According to WC, tetragonal ordered Hf0.5Ti0.5Ni4 (space group P4/m, no. 83) (remark: doubtful: it includes the strain energy of another functional's geometry) has an alloy formation enthalpy from the I4/m parent compounds TiNi4 and HfNi4 of 4.631 meV atom⁻¹.